Simulation summary

r2SCAN+D3(BJ) run on Ga4BAs3Sb2 in R3m, neutral B-on-Ga antisite (site 1 of 4), 40-atom cell finished: calculated energy of the lowest unoccupied state relative to the highest occupied state = 0.000 eV
HSE06 hybrid DFT run on Rb2FeI4 in P2_1, point defect V_I^{0} (site 1 of 4), 28-site supercell finished: calculated energy of the lowest unoccupied state relative to the highest occupied state = 0.518 eV, total spin moment per cell = 15 Bohr magnetons, maximum atom-resolved spin moment = 3.582 Bohr magnetons
HSE06 hybrid DFT run on NaSrVF6 in P312 finished: calculated energy of the lowest unoccupied state relative to the highest occupied state = 3.724 eV, maximum atom-resolved spin moment = 1.663 Bohr magnetons
HSE06 hybrid DFT run on Zn3S2Se in P31m, point defect Sb_Zn (next to 4 S), 16.7% Sb-doped finished: calculated energy of the lowest unoccupied state relative to the highest occupied state = 0.000 eV
r2SCAN meta-GGA run on Pb7Se6Te in R-3m, point defect Se_Pb^{0} (site 3 of 4), 42-site supercell finished: calculated energy of the lowest unoccupied state relative to the highest occupied state = 0.176 eV
OFR2 run on HfTi4S10 in P-3m1, neutral Ti interstitial, 60-atom cell finished: calculated energy of the lowest unoccupied state relative to the highest occupied state = 0.000 eV
DFT (PBEsol) run on indium orthoniobate (InNbO4) in P2/c, point defect Ru_In, 1 out of 4 finished: calculated energy of the lowest unoccupied state relative to the highest occupied state = 0.026 eV
HSE06 hybrid DFT run on SnGe3Si3 in R3m, point defect Sb_Sn (next to 1 Ge and 3 Si), 25% Sb-doped finished: calculated energy of the lowest unoccupied state relative to the highest occupied state = 0.000 eV
DFT (PBEsol) run on KCr5S8 in C2/m, point defect V_S^{0} (site 1 of 4), 28-site supercell (remark: not the ground state) finished: calculated energy of the lowest unoccupied state relative to the highest occupied state = 0.000 eV
B1WC run on In2AsSb in Pm, point defect Sb_In^{0} (site 3 of 6), 24-site supercell finished: calculated energy of the lowest unoccupied state relative to the highest occupied state = 0.000 eV
DD-RSH-CAM run on HfV2WO10 in P4, point defect Vac_O^{0} (next to 1 V), 28-site supercell finished: calculated energy of the lowest unoccupied state relative to the highest occupied state = 3.938 eV, total spin moment per cell = 2 Bohr magnetons, maximum atom-resolved spin moment = 0.791 Bohr magnetons
r2SCAN meta-GGA run on MgCd2HgS4 in I-42m, point defect As_S, 1 out of 16 finished: calculated energy of the lowest unoccupied state relative to the highest occupied state = 0.000 eV
r2SCAN+D3(BJ)-ATM run on hexagonal WSi2 in P6222, Be substituting for Si, 1 in 18 finished: calculated energy of the lowest unoccupied state relative to the highest occupied state = 0.000 eV
B3LYP run on calcium difluoride (CaF2) in Fm-3m, point defect Pd_Ca, 1 out of 8 finished: calculated energy of the lowest unoccupied state relative to the highest occupied state = 3.869 eV, total spin moment per cell = 2 Bohr magnetons, maximum atom-resolved spin moment = 1.608 Bohr magnetons
rVV10 run on GaSF in Pnnm, point defect As_S, 1 out of 8 finished: calculated energy of the lowest unoccupied state relative to the highest occupied state = 0.512 eV
DD-RSH-CAM run on Ba4Ta2O9 in P6_3/m, point defect Bi_Ba (site 3 of 3), 1 out of 8 finished: calculated energy of the lowest unoccupied state relative to the highest occupied state = 2.584 eV, total spin moment per cell = 1 Bohr magnetons, maximum atom-resolved spin moment = 0.459 Bohr magnetons
DFT-LDA run on SnZnSeTe in Cm finished: calculated energy of the lowest unoccupied state relative to the highest occupied state = 0.114 eV, calculated largest Eg near the Fermi energy = 0.245 eV
HSE06 hybrid DFT run on indium mononitride (InN) in F-43m, point defect Cl_N, 1 out of 16 finished: calculated energy of the lowest unoccupied state relative to the highest occupied state = 0.000 eV
HSE06+D3(BJ) run on γ-indium(II) selenide in R3m, point defect Ir_Se (site 1 of 2), 25% Ir-doped finished: calculated energy of the lowest unoccupied state relative to the highest occupied state = 0.000 eV
HISS run on Sc6WSb2 in P31m, point defect Y_Sc (11-fold site), 1 out of 18 finished: calculated energy of the lowest unoccupied state relative to the highest occupied state = 0.080 eV
HSE06 hybrid DFT run on MnCu2TeO6 in R3, point defect Mn_Cu^{0} (6-fold site), 40-site supercell (remark: doubtful) finished: calculated energy of the lowest unoccupied state relative to the highest occupied state = 0.000 eV, total spin moment per cell = 10 Bohr magnetons, maximum atom-resolved spin moment = 3.312 Bohr magnetons
r2SCAN meta-GGA run on CdSnAsSb in Cc, point defect Mg_Cd, 1 out of 8 finished: calculated energy of the lowest unoccupied state relative to the highest occupied state = 0.000 eV
DFT (PBEsol) run on In2GaN3 in P31m, point defect V_In^{0} (site 2 of 2), 36-site supercell (remark: doubtful: the moment doesn't fit the electron count, so bands are partly filled on this k-mesh) finished: calculated energy of the lowest unoccupied state relative to the highest occupied state = 0.000 eV
BEEF-vdW run on copper zinc tin selenide (Cu2ZnSnSe4) in I-42m, point defect Co_Cu, 1 out of 8 (remark: doubtful: the moment doesn't fit the electron count, so bands are partly filled on this k-mesh) finished: calculated energy of the lowest unoccupied state relative to the highest occupied state = 0.000 eV
HSE06 hybrid DFT run on hafnium pentatelluride (HfTe5) in Cmcm finished: calculated energy of the lowest unoccupied state relative to the highest occupied state = 0.020 eV
M08-HX run on Rb2TeAt6 in I4/m, point defect At_Te^{0}, 36-site supercell finished: calculated energy of the lowest unoccupied state relative to the highest occupied state = 2.413 eV, total spin moment per cell = 1 Bohr magnetons, maximum atom-resolved spin moment = 0.383 Bohr magnetons
PBEsol+D3(BJ) run on CdZn4SeTe4 in Cm, point defect V_Te^{0} (site 1 of 4), 30-site supercell finished: calculated energy of the lowest unoccupied state relative to the highest occupied state = 0.171 eV
HSE06 hybrid DFT run on stannite CZGeSe in I-42m, point defect Sb_Zn, 1 out of 4 finished: calculated energy of the lowest unoccupied state relative to the highest occupied state = 0.000 eV
DD-RSH-CAM run on Na2H4AlO4Cl in P4/nmm, point defect V_Al^{0}, 48-site supercell finished: calculated energy of the lowest unoccupied state relative to the highest occupied state = 7.129 eV, total spin moment per cell = 1 Bohr magnetons, maximum atom-resolved spin moment = 0.385 Bohr magnetons
SG4 run on CdZnO2 in R3m finished: calculated energy of the lowest unoccupied state relative to the highest occupied state = 0.000 eV
DFT (PBEsol) run on HfSn3S6Se2 in C2/m, point defect As_S (next to 3 Sn), 1 out of 12 finished: calculated energy of the lowest unoccupied state relative to the highest occupied state = 0.000 eV
HSE06 hybrid DFT run on Ga3AlN3P in R3m, point defect C_N, 1 out of 12 finished: calculated energy of the lowest unoccupied state relative to the highest occupied state = 0.729 eV, total spin moment per cell = 1 Bohr magnetons, maximum atom-resolved spin moment = 0.391 Bohr magnetons